1. amorphous InGaZnO4, O atom (bonded to 2 Ga and 1 Zn; 2.62 Å from the defect) at an O vacancy (charge +2; the missing O was bonded to 1 In, 1 Ga and 2 Zn; nearest metals Zn at 1.9 Å, Ga at 2.4 Å, Zn at 2.5 Å, In at 2.6 Å and Ga at 3.4 Å): LAK on r2SCAN geometries (remark: such values missed their lab check; a learned potential made the glass; includes a lasting rearrangement of the glass) NQCC C_Q for ¹⁷O 3.82 MHz